diamond cubic silicon (Fd-3m), Au<sub>Si</sub>–Mn<sub>i</sub> complex, charge +1, spin 3/2, about C3v symmetry, nucleus: Si with 4 Si at 2.35 to 2.42 Å and 1 Mn at 2.77 Å, 2.77 Å from the atom with the most spin, mean of 3 alike by DD-PBE0 on HSE06 geometries (remark: may be spin-contaminated; sensitive to the k-mesh; the isotropic part lacks core polarization) → isotropic ²⁹Si hyperfine coupling a -4.22 MHz, axial ²⁹Si hyperfine coupling b (A∥ = a + 2b) -1.64 MHz
rearranged amorphous Si<sub>3</sub>N<sub>4</sub> with F and NH, one impact of a neutral 50 eV Ar atom, incident at 75° from the normal, on a line that passes 0.80 Å from H 0.7 Å above the top and 1.53 Å from N at the top, slab at 0 K, depths below the host's highest atom, negative above it by r²SCAN molecular dynamics (remark: one trajectory, not a mean; a learned potential made the glass) → gain in potential energy (at 0.8 fs) -0.03 eV, gain in potential energy (at 5 fs) 0.05 eV, gain in potential energy (at 9.2 fs) 0.82 eV, gain in potential energy (at 13.5 fs) 3.69 eV, gain in potential energy (at 18.2 fs) 6.63 eV, gain in potential energy (at 22.9 fs) 8.20 eV